Computed values

We ran LAK on r2SCAN geometries on a Zn atom (bonded to 4 O; 3.59 Å from the defect) at interstitial H (charge -1; as H on metal; nearest metals Zn at 1.6 Å, Ga at 2.0 Å, Zn at 2.2 Å, Zn at 2.8 Å and Ga at 2.9 Å) in amorphous InGaZnO4 (cooled at 3 K/ps) (remark: such values missed their lab check; a learned potential made the glass; usually not the lowest form at this charge) and found that its C_Q(⁶⁷Zn) is -18.0 MHz.